Calculated properties

Within r2SCAN+rVV10, a single Cu adatom at an A step (with a square microfacet), with Si in every second site of its edge, of Cu(111) (remark: the added element's arrangement is assumed) is found to have a closest Cu contact distance at the base of the step of 2.34 angstrom, a Bader charge at the step's foot of 0.00 e and a magnitude of the Hirshfeld spin moment at the step's foot of 0.00 μ_B.